DFT results

Calculations on Ni2Pd2CuAg (P-1) with MACE-MPA-0 (machine-learned potential) yield an energy of mixing from Pd4CuAg and Ni4CuAg in the C2/m structure of 9.877 meV/atom.